{"formula": "monoclinic Ta2Hf5C7", "sg": "C2/m", "case": "nitrogen substituting for carbon (site 4 of 4), substituted fraction x = 1/21", "xc": "r2SCAN meta-GGA", "length of lattice vector a [Å]": 5.605, "lattice parameter b [Å]": 3.237, "c lattice constant [Å]": 18.63, "average distance from the impurity site to the 6 nearest atoms [Å]": 2.309, "per-atom volume change ΔV/V_0 [%]": -0.314}